DFT-r2SCAN predicts that CoPdNiSi6 (space group Imm2) (+0.8% uniaxial strain along [010]) has a volume per atom of 14 Å³ per atom.